V<sub>6</sub>Cr<sub>5</sub>Tl (Immm) | PBEsol (remark: without LO-TO splitting) | top zone-centre optical mode: 328 cm⁻¹
KAsHf<sub>2</sub>O<sub>6</sub> (Amm2) | PET-OMat-S (machine-learned potential) (remark: without LO-TO splitting) | top zone-centre optical mode: 774 cm⁻¹
TiBi<sub>2</sub>AlO<sub>6</sub> (R3) | r²SCAN (remark: without LO-TO splitting) | top zone-centre optical mode: 723 cm⁻¹
Fe<sub>2</sub>Pd<sub>5</sub> (C2/c) | MACE-MPA-0 (machine-learned potential) (remark: without LO-TO splitting) | top zone-centre optical mode: 217 cm⁻¹